Calculations on Pt₂TiZrTe₈ [#10] with rev-vdW-DF2 yield an energy of formation of -0.58 eV per atom. With WC, we obtain for the θ-alumina (100) surface (17.4 Å thick film) (remark: doubtful: it includes the strain energy of another functional's geometry) a surface energy of 0.99 J/m². Experimentally, Al2O3 (phase not stated) has a mean surface energy of 0.905 J/m² (polycrystal). With DFT (PBE), we obtain for the GaInPAs (100) surface [#31] (8.3 Å thick film) a mean distance to the nearest neighbour of 2.442 Å, a distance between the film's outermost nuclei of 6.730 Å and a shortest distance between two atoms of 2.342 Å. Calculations on Li2ScBiS4 [C2/m] with DFT (PBEsol) yield a shortest distance between two atoms of 2.596 Å. With DFT (PBE), we obtain for Al3PAs2 [P3m1] a volume of 22.7 Å³ per atom. With optB88-vdW, we obtain for 1T-SnSSe a calculated smallest direct gap of 1.134 eV. With r2SCAN meta-GGA, we obtain for Sn₃Ge₉Si₄ [#156] (remark: doubtful: it includes the strain energy of another functional's geometry) an energy of formation of 0.09 eV per atom. With HSE06 hybrid DFT, we obtain for the ScYN₂ (110) surface [#123] (11.7 Å thick film) a calculated smallest direct gap of 0.991 eV. Calculations on InAl₂Ga₃N₆ [#157] with r2SCAN+rVV10 yield a bulk modulus of 194 GPa. Calculations on neutral V_Zn in ZnMg₄O₅ [#166] (periodic cell with 40 atoms) with DFT (PBE) yield a net spin moment of the cell of 1.998 μB and a largest spin moment on one atom of 0.205 μB. Calculations on the chalcopyrite silver gallium sulfide (110) surface (4.0 Å thick film) with DFT-LDA (remark: doubtful: it includes the strain energy of another functional's geometry) yield a surface energy of 0.54 J/m². Calculations on the Pb₅Se₃Te₂ (100) surface [#12] (19.4 Å thick film) with DFT (PBE) yield a mean distance to the nearest neighbour of 3.019 Å, a distance between the film's outermost nuclei of 18.36 Å and a shortest distance between two atoms of 2.817 Å. Calculations on MoWSSe₃ [#156] with PBE0 yield a calculated widest gap near the Fermi level of 1.918 eV and a calculated gap between filled and empty levels of 1.918 eV. Calculations on the (010) surface of PdNiGe2 [Pmc21] (12.0 Å film) with SevenNet-l3i5 (machine-learned potential) yield a surface energy of 1.37 J/m². Calculations on the Al₂InAsSb₂ (11-20) surface [#156] (8.7 Å thick film) with SevenNet-0 (machine-learned potential) yield a surface energy of 0.35 J/m². With DFT (PBE), we obtain for the tetragonal Ni₂BaAs₂ (101) surface (7.7 Å thick film) (remark: doubtful: it includes the strain energy of another functional's geometry) a surface energy of 0.56 J/m².